Calculated properties

IrRh2In4, (10-11) film, about 8 Å thick (on the ordered crystal's own axes), with Ga for the outermost In by r2SCAN meta-GGA -> calculated band gap 0.00 eV
Mn-Cu-Ga compound MnCuGa (P$\bar{6}$m2, #187), (11$\bar{2}$0) facet, 4.1 Å thick by BEEF-vdW -> calculated band gap 0.00 eV
Mg-Au-Ag compound Mg$_2$AuAg (Fm$\bar{3}$m, #225), (110) facet, 18.5 Å thick by HISS -> calculated band gap 0.00 eV
Zr-Rh-Pd-Al compound Zr$_3$Rh$_2$PdAl$_3$ (P$\bar{6}$2m, #189), (10$\bar{1}$0) facet, 12.3 Å thick by r2SCAN meta-GGA -> calculated band gap 0.00 eV